| Formula | Space group | System | Method | Remark | Total-energy difference E − E(ordered Pm) [meV/atom] |
|---|---|---|---|---|---|
| Cd₂SSe | Pmc2₁ | Pmc21 ordered phase, 25% dissimilar pairs | PBE | - | 1.345 |
| Ga3AlSb4 | Cc | - | PBEsol | - | -0.025 |
| MgZnO2 | Cm | P3m1 order | SevenNet-0 (machine-learned potential) | - | -3.151 |
| BiSb3Te6 | C2/m | - | HSE06 | doubtful: it includes the strain energy of another functional's geometry | -0.677 |
| Al₃GaN₄ | Cc | - | HSE06 | doubtful: it includes the strain energy of another functional's geometry | -0.395 |
| GaAl2BN4 | Pmm2 | - | PET-MAD-S 1.6 (machine-learned potential) | - | 3.208 |
| Pt2SSe3 | P1 | - | SevenNet-0 (machine-learned potential) | doubtful: it includes the strain energy of another functional's geometry | -0.568 |
| In3GaP3As | Imm2 | Imm2 order with 50% unlike pairs | PBEsol | doubtful: it includes the strain energy of another functional's geometry | -5.126 |